Simulation summary

Compound, Space group, System, Method, Remark, Highest zone-center phonon [cm⁻¹]
ScTiN, P-6m2, constrained to the ScZrN lattice, GGA-PBEsol, without LO-TO splitting, 548
double perovskite Ba2ScTaO6, Fm-3m, -, r2SCAN+D3(BJ)-ATM, without LO-TO splitting, 820
Cd3HgS2Te2, P3m1, -, Stillinger-Weber (force field), without LO-TO splitting, 349
BaSrCuAs2, Cmc2_1, -, GGA-PBEsol, without LO-TO splitting, 201
YBiV2O8, I-4m2, -, PET-OMat-S (machine-learned potential), without LO-TO splitting, 853
Cu3Au-type TiPt3, -, P = 8 GPa, r²SCAN, without LO-TO splitting, 188
6H-CdI2, P3m1, -, r2SCAN+D3(BJ), without LO-TO splitting, 150
Ba2LaTaO6, R-3, "(0001) plane strained biaxially by -3%, remaining dimensions unchanged", r²SCAN, without LO-TO splitting, 846
L12 Mn3Ge, -, -, HSE12s, doubtful; without LO-TO splitting, 219
BaAg2NbS4, I222, -, MACE-MPA-0 (machine-learned potential), doubtful: it relaxed to a cell whose proportions differ from the given one's by over 8%; without LO-TO splitting, 318
CdHgZn2S4, R3m, -, r²SCAN, without LO-TO splitting, 333
NbCoNiAl, F-43m, [111] axis strained uniaxially by +1%, GGA-PBEsol, without LO-TO splitting, 318
MgCd3S2Te2, Pm, -, r²SCAN, without LO-TO splitting, 338
HfYB4, Pmmm, -, r²SCAN, without LO-TO splitting, 805
Hf2TaSi6, C222, -, SevenNet-0 (machine-learned potential), without LO-TO splitting, 346
MnGaGe, P4/nmm, ε_biax = -1.2% in the (100) plane, r²SCAN, without LO-TO splitting, 265